ditantalum boride in I4/mcm, no. 140 by DFT (r2SCAN) => bulk modulus 261 GPa
magnesium orthostannate in Pbam, no. 55 by first-order quasi-harmonic phonons in HSE06 (with r²SCAN's k-mesh correction) => volume at 300 K with vibrations by HSE06 11.19 Å³ per atom, share of the positive part of the expansion at 300 K that modes with a negative Grüneisen parameter cancel, by HSE06 0.00 %